Computed values

Task: estimate the PBEsol result for GeSiN₂O (Cm) (+1.5% (001) biaxial strain, out-of-plane dimension fixed).
Answer: E_strain 5.119 meV per atom and mean in-plane stress (negative in compression) 4.256 GPa

Q: What does r2SCAN give for Zr3C2 (C2/m) (on the lattice of Ti3C2)?
A: The electron-phonon mass enhancement parameter λ is 0.391 and the electronic mean free path ℓ at 300 K is 6.883 nm.

Task: estimate the rVV10 result for Ge₃S₅Se (Cm) (remark: doubtful: the gap is so narrow that the bands may be crossed or inverted).
Answer: computed minimum direct band gap 0.184 eV

Task: estimate the mBEEF result for GeSiC₂ (P-4m2) (+3% (001) biaxial strain, out-of-plane dimension fixed).
Answer: E_strain 31.01 meV per atom and mean in-plane stress (negative in compression) 14.68 GPa